Simulation summary

formula	space group	theory	result
trigonal RhPd	P3m1, #156	r²SCAN	electronic DOS in a window of about ±0.2 eV centered on the Fermi energy 1.673 states/eV per atom; ⟨vF⟩ 2.793 10⁵ m/s; unscreened plasma energy averaged over polarisation directions 5.966 eV; in-plane Drude plasma frequency 6.469 eV; c-axis Drude plasma frequency 4.806 eV; ρ × λ (directional average) 6.151 10⁻¹⁶ Ω m²
Rb2Ca2H4ClF	I4/mmm	GGA-PBEsol	electron band mass 0.51 m₀
rhombohedral Ga5PN3Sb	R3m, #160	r²SCAN	lowest zone-centre optic mode frequency (negative when imaginary) 31.58 cm^-1
monoclinic MgMoSe4	C2/c, #15	r2SCAN+rVV10	electronic DOS in a window of about ±0.4 eV centered on the Fermi energy 0.336 states/eV per atom